Simulation summary

With PBEsol, we obtain for Mg2SO (No. 123) (remark: doubtful: the cell and its end members may not have kept one structure) a mixing energy relative to MgO and MgS in the Fm-3m structure of 373.3 meV/atom.